gas-phase dissociative ionization e⁻ + GeMe3(NiPr2) → GeMe3⁺ + NiPr2 + 2 e⁻; r2SCAN-D4//ωB97X-D3(BJ) (remark: not checked against measurements); 0 K thermochemical limit for the reaction 9.15 eV